Computed values

r²SCAN+rVV10 run on cesium rubidium hydride CsRbH2 in P4/mmm finished: crystal density = 3.15 g cm⁻³, decomposition energy (negative if stable) = 17 meV per atom, cohesive energy E_c = 1.84 eV/atom
r²SCAN+U run on iron molybdenum fluoride FeMoF6 in P4/m finished: net magnetization = 0.0 μB/atom
PBEsol+DMFT at 600 K run on quadruple perovskite LaCu3Fe4O12, double counting: following, kelvin: 600 finished: magnetic-ion character at the poorer band edge in DMFT, set to 0 if gapless or if a wide band determines the gap = 0.0 %
HSEsol run on FrTlSnBr6 in F-43m finished: computed band-gap energy = 2.4 eV
r²SCANh run on MnO2 in I41/amd finished: computed band-gap energy = 1.6 eV [expt.: MnO2 (phase not stated): band gap 0.25 eV]
r2SCAN run on platinum rhodium oxide PtRhO4 in P21/c (remark: the magnetic order is undecided) finished: net magnetization = 0.2 μB/atom
PBEsol+U+V run on CoMoO(PO4) in C2/c, element: Mo finished: average linear-response Hubbard U = 4.54 eV, average metal–ligand intersite Hubbard V from linear response = 1.07 eV, d-state share of the valence band edge calculated with PBEsol+U+V = 50 %
r2SCAN run on sodium yttrium copper germanide Na2Y3CuGe3 in Amm2 finished: ΔH_f = -0.6 eV/atom